crystal; space group; method; result
MnBO3; C2/c; r2SCAN+U; "root-mean-square displacement of Mn along one axis at 0 K 0.038 Å; root-mean-square displacement of B along one axis at 0 K 0.051 Å; root-mean-square displacement of O along one axis at 0 K 0.053 Å"
Ga4SnS7; Pc; r2SCAN; "root-mean-square displacement of Ga along one axis at 0 K 0.045 Å; root-mean-square displacement of Sn along one axis at 0 K 0.048 Å; root-mean-square displacement of S along one axis at 0 K 0.055 Å"
Ba3P6O6N8; P-3; r2SCAN; "root-mean-square displacement of Ba along one axis at 0 K 0.038 Å; root-mean-square displacement of P along one axis at 0 K 0.038 Å; root-mean-square displacement of O along one axis at 0 K 0.056 Å; root-mean-square displacement of N along one axis at 0 K 0.053 Å"
LaNiBN; P4/nmm; r2SCAN; "root-mean-square displacement of La along one axis at 0 K 0.032 Å; root-mean-square displacement of Ni along one axis at 0 K 0.041 Å; root-mean-square displacement of B along one axis at 0 K 0.062 Å; root-mean-square displacement of N along one axis at 0 K 0.058 Å"